First-principles data

cubic Fe6NiPt (Fm-3m, cubic) by DFT (r2SCAN) -> V/N 12.4 A^3/atom
Cr2Nb11O8 (I4/mmm) by DFT (r2SCAN) -> V/N 13.5 A^3/atom
trigonal InThMo2N5 (P3, trigonal) by DFT (r2SCAN) -> V/N 13.6 A^3/atom
rhombohedral ScIn3S6 (R3, rhombohedral) by r²SCAN+rVV10 -> V/N 21.8 A^3/atom